Computed values

compound	space group	functional	remark	V/N [Å3/atom]
In<sub>5</sub>GaN<sub>6</sub>	P31m, no. 157	DFT-PBEsol	-	15
Co<sub>5</sub>Pd<sub>3</sub>Si<sub>2</sub>Ge<sub>2</sub>	Pmm2, no. 25	CHGNet 0.3.0 (machine-learned potential)	doubtful: it relaxed to a cell whose proportions differ from the given one's by over 8%	13